Calculated properties

| formula | symmetry | case | method | enthalpy of formation [eV/atom] |
|---|---|---|---|---|
| HfMnAl | P63/mmc | random alloy | r2SCAN | -0.38 |
| Ag2CuPS4 | No. 82 | - | r2SCAN | -0.29 |
| BaMoxNb1−xO3 (x = 0.75) | No. 123 | random mixed crystal | r2SCAN+U | -2.83 |
| ordered GeSe0.875S0.125 | No. 2 | - | r2SCAN+rVV10 | -0.22 |
| Sc5Si2.25Ga0.75 | No. 193 | random mixed crystal | r2SCAN | -0.76 |
| indium manganite | No. 194 | - | r2SCAN+U | -1.97 |
| ScxMo1−xN (x = 0.875) | No. 225 | random mixed crystal | r2SCAN | -1.98 |
| Ta2.25V0.75B2 | P4/mbm | random alloy | r2SCAN | -0.71 |
| BaTixSn1−xO3 (x = 0.381) | No. 221 | random mixed crystal | r2SCAN | -2.82 |
| ZnVSF5 | No. 2 | - | r2SCAN | -2.50 |
| gersdorffite (nickel arsenic sulfide) | No. 198 | - | r2SCAN | -0.38 |
| NiPt5 | No. 65 | - | r2SCAN | -0.07 |
| La3NiInS7 | No. 173 | - | r2SCAN | -1.82 |
| YSeBr | No. 59 | - | r2SCAN+rVV10 | -2.17 |
| Ti(CO3)2 | P21/c | - | r2SCAN | -1.97 |
| Cd0.125Zn0.875GeP2 | I-42d | random alloy | r2SCAN | -0.27 |
| stannite copper cadmium germanium selenide | - | - | r2SCAN | -0.42 |